Si3Ge2Sn (space group Imm2) | DFT (PBEsol) | enthalpy of formation 0.08 eV per atom